Computed values

1. trigonal C2 N2 Nb3 Ta5 (space group P3m1, no. 156), neutral niobium vacancy (V_Nb) (site 2 of 3), 48-atom supercell: HISS density of states within about 0.4 eV of the Fermi level 0.311 states/eV per atom